r2SCAN+rVV10 run on the 180° domain wall on (100) in tetragonal PbTi0.583Zr0.417O3, one random arrangement of 180 sites finished: lattice constant a (of a single domain) = 3.981 Å, lattice constant c (of a single domain) = 4.214 Å
r2SCAN+rVV10 run on wurtzite AlN containing 16.7 at.% indium relative to total cations, (0001) layer biaxially strained by 0%, one Al40In8N48 quasirandom cell, no configurational averaging (remark: not checked against measurements) finished: lattice constant a = 3.172 Å, lattice constant c = 5.101 Å
DFT-r2SCAN run on layered hexagonal GaN doped with 16.7 cat% B, held flat, lattice-matched in plane to wurtzite (0001), biaxially strained by -1%, one SQS supercell (Ga40B8N48) (remark: not checked against measurements) finished: lattice constant a = 3.046 Å, lattice constant c = 5.605 Å
r2SCAN+rVV10 run on rutile TiO2 supercell (8 formula units) containing 1 oxygen vacancy and 2 Al substituting for Ti, most stable candidate in the search, -2% biaxially strained (101) layer with P1 symmetry, rutile prototype axes (remark: not checked against measurements) finished: lattice constant a = 4.489 Å, lattice constant b = 4.444 Å, lattice constant c = 2.969 Å, volume per formula unit = 29.57 Å³, largest deviation of a cell angle from 90° = 2.2 degrees